Simulation summary

## MgSb2F8, neutral F monovacancy (site 3 of 3) in a sheet, calculated in a cell of 33 atoms
DFT-PBEsol results
remark: doubtful
ionization energy: 4.86 eV

## HfTaTi2Se8 [Cm, no. 8], ultrathin sheet, layer number N = 1
r²SCAN+D3(BJ) results
work function: 5.19 eV

## Sc2Ru6B [Fm-3m, no. 225]
hybrid DFT (HSE06) results
density of states within about 0.4 eV of the Fermi level: 0.791 states/eV per atom

## SrHfO3 [Cmcm, no. 63], Na dopant on a Sr site (8-fold site), sublattice concentration 1/8
r²SCAN+SOC results
substitution energy: 5.15 eV